Calculated properties

With PBEsol, we obtain for Zr$_{4}$Cu$_{4}$HgGe [Cmmm, orthorhombic] (+1% biaxial strain parallel to (010), zero out-of-plane strain) a near-Fermi-level density of states (DOS, window half-width ≈ 0.2 eV) of 0.806 states/eV per atom, a strain-induced change in total energy of 2.637 meV per atom and an average in-plane stress (tensile positive) of 2.717 GPa.